Within DFT-PBEsol, SrCaZn2Cl8 [I-4] (remark: doubtful) is found to have a hole conductivity effective mass (directional harmonic mean) of 1.508 m0.

Ni4AuAl3 [No. 123] was studied in TPSS (remark: doubtful: it includes the strain energy of another functional's geometry), where its formation energy from the elements equals -0.50 eV per atom.

Within DFT-r2SCAN, VB2 [R-3m] (-0.8% uniaxial strain along [0001]) (remark: without LO-TO splitting) is found to have a highest optical phonon frequency at Γ of 986 1/cm.

In3GaN3Sb [No. 160] was studied in MACE-MPA-0 (machine-learned potential), where its elastic constant C44 equals 24.79 GPa, its ν_H equals 0.348, its speed of sound (longitudinal, polycrystalline) equals 4.145 km/s, its transverse sound velocity v_t of the polycrystalline aggregate equals 2.003 km/s and its θ_D^el equals 252.5 K.